First-principles data

Task: estimate the PBE0-D3(BJ) result for gaseous Mo(cod)(CO)4 (cod: 1,5-cyclooctadiene).
Answer: min. d(Mo-C) (central atom–ligand) 1.975 angstrom, maximum Mo-C distance between the central atom and its ligands 2.438 angstrom, intrinsic atomic orbital partial charge on the central molybdenum 0.34 e and QTAIM charge on the central Mo 1.27 e